DFT results

| crystal | system | functional | remark | result |
|---|---|---|---|---|
| α-cristobalite SiO2(101) with 4.9 single silanols per nm² | MoCl5 adsorbed on a full inhibitor layer of (dimethylamino)trimethylsilane (bound by SiMe3(NMe2) + H* → SiC3H9* + C2H7N; 2.5 per nm²), less one molecule per cell,, 1.63 nm² cell | transition-state theory on HSE06-D3(BJ)//r2SCAN+rVV10 | not checked against measurements; with estimated vibrations | Arrhenius E_des for intact molecular desorption at 400 °C 0.77 eV; 250 °C rate constant for desorption as the intact molecule, as log10(k/s⁻¹) 9.1; 400 °C rate constant for desorption as the intact molecule, as log10(k/s⁻¹) 10.8; 550 °C rate constant for desorption as the intact molecule, as log10(k/s⁻¹) 11.8 |
| clean W(110) | bis(tert-butylimido)bis(dimethylamido)molybdenum adsorbed on a full inhibitor layer of aniline (bound by aniline → C6H6N* + ½ H2; 2.7 per nm²), simulation cell cross-section 1.48 nm² | transition-state theory on rev-vdW-DF2//r2SCAN+rVV10 | not checked against measurements; with estimated vibrations | Arrhenius E_des for intact molecular desorption at 250 °C 0.80 eV; 150 °C rate constant for desorption as the intact molecule, as log10(k/s⁻¹) 10.2; 250 °C rate constant for desorption as the intact molecule, as log10(k/s⁻¹) 12.0 |